Computed values

At the r2SCAN+rVV10 level, the etch step (*O)3SiF + HF(g) → (*O)2SiF2 + *OH (HF breaking the Si-O back bond) on (101) face of α-cristobalite SiO$_{2}$ carrying 4.9 NH$_{2}$ per nm² (1.63 nm² cell) (remark: this method missed its lab check on barriers; the surface is metastable, as it has a lower form) shows an energy barrier from the adsorbed reactants to the transition state of 1.40 eV, a transition-state energy relative to the separated reactants of 0.72 eV and a backward activation energy E$_{a}$,b of 0.69 eV.